First-principles data

[Pt(NO3)(OH)(H2O)2] in aqueous solution, square planar, singlet, ligand bound by 1 O; ligand, in any protonation state: nitrate; ωB97M-V/SMD//B3LYP-D4 with no outer waters; Wiberg bond order from Pt to the ligand's O 0.39; Wiberg bond order from Pt to hydroxide 0.56; lowest Wiberg bond order from Pt to water 0.28; highest Wiberg bond order from Pt to water 0.34